Computed values

intermediate of the gas-phase protolysis Ru(CH2CHCH2)2(cod) + HI → Ru(CH2CHCH2)(cod)I + CH3CHCH2, singlet, whose only reacting bonds are the old Ru-C and the new H-C; cod: 1,5-cyclooctadiene
functional: ωB97X-D3(BJ)
r_Ru–C (bond cleaved in the reaction): 2.13 Å
Ru-C Mayer bond order (bond broken by the reaction): 1.58
r_H–I (bond cleaved in the reaction): 3.00 Å
H-I Mayer bond order (bond broken by the reaction): 0.07
distance between the Ru and I atoms that become bonded in the reaction: 4.41 Å
Mayer bond order (MBO) of the Ru–I bond created during the reaction: 0.08